First-principles data

PtLi2Sb (F-43m, no. 216); DFT (PBE); lattice constant a: 6.356 Å; density: 8.557 g/cm³; mean distance to the nearest neighbour: 2.752 Å; shortest distance between two atoms: 2.752 Å